Calculated properties

We ran r²SCAN+rVV10 on Al_Hf–V_O pair at the 180° (100) DW in polar o-phase Hf₀.₅Zr₀.₅O₂ (Pca2_1) (with the tetragonal pattern kept and the polar layers in register, cations ordered in planes that alternate along c, charge +1, defect at (0, 0, 0) and (0.25, -0.25, 0.25) of the non-polar parent's cell, 3-fold O site, one defect per 51 Å² of wall) (remark: not checked against measurements; the defect partly reverses its neighbours; the defect changes its form as the wall passes; uncorrected for its images' field, which can attract the wall) and found that its energy difference between the two domains (absolute value) is 0.457 eV.